formula & space group & case & method & remark & calculated E_gap [eV] & experiment \\
\hline
GaB₃Sb₂As₂ & Cm & - & r²SCAN0 & doubtful & 1.1 & - \\
HgAl₄As₄Se & R3m & - & TASK & - & 2.2 & - \\
Nb₆As₅P & P6̄2m & - & DFT (r2SCAN) & - & 0.0 & - \\
BaAuCuZn & R3m & - & DFT (PBEsol) & - & 0.0 & - \\
AgGaGeSe₄ & I4̄ & +1.2% uniaxial deformation along [100] & r²SCAN+D3(BJ)-ATM & - & 1.6 & unstrained AgGaGeSe4 (tetragonal): band gap = 2.27 eV \\
Co₃Ge & I4/mmm & - & hybrid DFT (HSE06) & - & 0.0 & - \\
MgPtPd₂ & P4/mmm & (001) in-plane biaxial strain of -1% & hybrid DFT (HSE06) & - & 0.0 & - \\
Cs₂AgYCl₆ & Fm3̄m & lattice parameters set to Cs₂AgSbCl₆ values & B3PW91 & - & 5.7 & - \\
La₆IrO₁₂ & R3̄ & +2.4% uniaxial deformation along [0001] & r²SCANh & - & 2.0 & - \\
LiScNiSn & F-43m & - & PBEsol+DMFT & - & 0.4 & - \\
ordered Mg₀.₅Cd₀.₂₅Zn₀.₂₅Se₀.₇₅S₀.₂₅ & Cm & - & HISS & - & 3.2 & - \\
BaSrTiTe₂Se₂ & P2₁ & - & PBE0+SOC & - & 2.9 & - \\